First-principles data

Formula & Symmetry & System & Theory & Formation enthalpy [eV per atom] & experiment \\
\hline
AgScS$_{2}$ & Pnma, #62 & - & DFT-r2SCAN & -1.41 & - \\
Mg$_{3}$Ni$_{2}$Al & Fd-3m, #227 & - & DFT-r2SCAN & -0.32 & - \\
Rb$_{4}$Nb$_{9}$O$_{16}$ & C2/m, #12 & - & DFT-r2SCAN & -2.48 & - \\
NbRuAs & F-43m, #216 & - & HSEsol & -0.73 & - \\
ZnMn$_{12}$Al$_{7}$Si$_{11}$O$_{44}$(AsO$_{4}$) & P1, #1 & - & r2SCAN+U & -2.78 & - \\
Ca$_{3}$YO$_{3}$N & I-42m, #121 & - & DFT-r2SCAN & -2.83 & - \\
TlBa$_{2}$SbO$_{6}$ & Fm-3m, #225 & - & DFT-r2SCAN & -2.11 & - \\
LaZnPO & P4/nmm & - & r2SCAN+rVV10 & -2.11 & - \\
TlAgMgCdSe$_{4}$ & I-4, #82 & - & DFT-r2SCAN & -0.67 & - \\
HfZr$_{3}$O$_{6}$ & Cmm2, #35 & - & DFT-r2SCAN & -3.37 & - \\
MgGaAlTe$_{4}$ & I-4, #82 & - & r2SCAN+rVV10 & -0.63 & - \\
BaVO$_{3}$Cl & Pnma, #62 & - & r2SCAN+rVV10 & -2.94 & - \\
CaSnS2 & P21/m & - & HSE06+D3 & -1.46 & - \\
Mg$_{2}$CdZn$_{2}$Se$_{5}$ & Imm2, #44 & - & HSEsol & -1.04 & - \\
CuAl3P2Se2 & P-4m2 & - & r2SCAN+rVV10 & -0.73 & - \\
TaSbO$_{5}$ & P2$_{1}$/c, #14 & - & DFT-HSE06 & -2.09 & - \\
Sn$_{2}$Te$_{2}$Se & R-3m, #166 & - & DFT-r2SCAN & -0.27 & - \\
BiCoGeO$_{5}$ & Pbam, #55 & - & r2SCAN+U & -1.53 & - \\
Ba3Al4O9 & P6322 & - & DFT-HSE06 & -3.10 & - \\
BiCuO$_{3}$ & R3c, #161 & - & r2SCAN+U & -0.93 & - \\
MgBe$_{3}$Te$_{4}$ & Pmn2$_{1}$, #31 & - & DFT-r2SCAN & -0.57 & - \\
LiGdCl$_{4}$ & I4$_{1}$/a, #88 & - & DFT-r2SCAN & -2.42 & - \\
Bi2O3 & Pa-3 & - & DFT-HSE06 & -1.09 & Bi2O3 (monoclinic, P21/c): formation enthalpy = -574 kJ/mol (298 K) \\
CaHf6WO16 & P1 & no spin & DFT-r2SCAN & -3.51 & - \\